Computed values

Crystal; Symmetry; Functional; Density of states within about 0.2 eV of the Fermi level [states/eV per atom]
Cu2GeS2Se; Imm2; rev-vdW-DF2; 0.060